r²SCANh run on Hf2ZrTiO8 (I-4, No. 82) (remark: doubtful: it includes the strain energy of another functional's geometry) finished: alloy formation enthalpy from the I41/a parent compounds HfZrO4 and HfTiO4 = 2.199 meV per atom